Compound & Method & Result \\
\hline
I4/mmm In(101)/P-6m2 WN(10-10) interface, coincidence cell 2 & r²SCAN+rVV10 & work of separation 0.970 J/m2; shortest nearest-neighbor distance across the interface 2.35 Å; work function of the film minus that of the substrate -1.16 eV \\
P-4m2 CdZnTe2(100) [zincblende (110)] on C2/m SrBi2O4(100), fit 2 & r²SCAN+rVV10 & work of separation 0.285 J/m2; shortest nearest-neighbor distance across the interface 2.25 Å; interfacial dipole 1.08 eV \\